When YPd3 (space group P63/mmc) is calculated with r2SCAN, the nearest neighbours (Pd–Pd) is 2.83 Å and the nearest neighbours (Y–Pd) is 2.92 Å.

When Ba2Au3Zn6 (space group P-62m) is calculated with r2SCAN, the plasma frequency is 4.17 eV, the rms Fermi velocity is 5.57 ×10⁵ m/s, the resistivity times mean free path is 17.6 ×10⁻¹⁶ Ω m², the lowest plasma frequency is 3.68 eV, the highest plasma frequency is 5.02 eV and the resistivity times mean free path along best axis is 12.1 ×10⁻¹⁶ Ω m².

We ran r2SCAN on tetragonal Mg6AuSn (space group P4/mmm, tetragonal) and found that its unscreened plasma energy of free electrons is 6.54 eV, its least unscreened plasma energy over polarisations is 6.43 eV, its lowest plasmon is 11.57 eV, its plasmonic quality −ε1/ε2 at 633 nm is 0.92, its sunlight absorbed by an opaque piece is 24 % and its daylight through a 10 nm film is 17 %.

We ran r2SCAN on monoclinic Sr2InGa2 (space group C2/m, monoclinic) (remark: metallic, and in good metals electrons carry most of the heat) and found that its bulk over shear modulus is 1.47, its longitudinal sound speed is 3.85 km/s, its transverse sound speed is 2.30 km/s, its mean sound speed is 2.54 km/s, its Debye temperature is 249 K and its minimum lattice thermal conductivity is 0.51 W/(m K).

We ran r2SCAN on orthorhombic CaNiSn3 (space group Cmmm, orthorhombic) and found that its bulk modulus is 66 GPa.

When tetragonal Ba2AtBr3 (space group P-4m2, tetragonal) is calculated with r2SCAN+rVV10, the electron effective mass is 0.42 m_e.

When MgAg6In5 (space group C2/m) is calculated with r2SCAN, the unscreened plasma energy of free electrons is 7.40 eV, the least unscreened plasma energy over polarisations is 6.48 eV, the lowest plasmon is 9.20 eV, the plasmonic quality −ε1/ε2 at 633 nm is 1.6, the sunlight absorbed by an opaque piece is 16 % and the daylight through a 10 nm film is 24 %.

When orthorhombic Sc6Co2Si (space group Immm, orthorhombic) is calculated with r2SCAN, the electrons outside the atoms per formula unit is 0.41.

When triclinic (C8H12N2)(C2H2O4) (space group P-1, triclinic) is calculated with r2SCAN+rVV10, the distance to the next valence band is 0.18 eV.

We ran r2SCAN on hexagonal Ni2SbTe (space group P-6m2, hexagonal) and found that its plasma frequency is 5.42 eV, its rms Fermi velocity is 5.75 ×10⁵ m/s, its resistivity times mean free path is 10.4 ×10⁻¹⁶ Ω m², its lowest plasma frequency is 5.15 eV, its highest plasma frequency is 5.55 eV and its resistivity times mean free path along best axis is 10.0 ×10⁻¹⁶ Ω m².

When cubic Cs2CuCmCl6 (space group Fm-3m, cubic) is calculated with r2SCAN+rVV10, the calculated band gap is 1.8 eV.

We ran r2SCAN on CeMgPN (space group R-3m) and found that its field gradient Vzz (P) is 1.76 ×10²¹ V/m², its field gradient's asymmetry (P) is 0.00, its field gradient Vzz (N) is -0.64 ×10²¹ V/m², its field gradient's asymmetry (N) is 0.00, its quadrupole coupling size (N) is 0.316 MHz and its highest NQR line (N) is 0.237 MHz.

When orthorhombic NbPt2 (space group Immm, orthorhombic) is calculated with r2SCAN, the mean interband ε2 from 800 to 2500 nm is 23.

We ran HSE06 on monoclinic CsHg3Br7 (space group C2/m, monoclinic) and found that its calculated band gap is 2.7 eV.

When monoclinic Bi(AsF6)F2 (space group P21/m, monoclinic) is calculated with r2SCAN+rVV10, the energy above hull is 0.0 meV/atom, the cohesive energy is 3.71 eV/atom, the density is 5.33 g/cm³ and the formation energy with spin-orbit coupling is -2.384 eV/atom.

When orthorhombic Sr(BF4)Br (space group Pmn21, orthorhombic) is calculated with r2SCAN shifted to the HSE06 gap, the onset of direct absorption at 1 per μm is 6.49 eV, the calculated onset above band gap is 0.35 eV, the onset of direct absorption at 10 per μm is 7.27 eV, the direct absorption at 589 nm is 0.00 per μm and the efficiency of an ideal solar cell 0.5 μm thick by direct absorption is 0.0 %.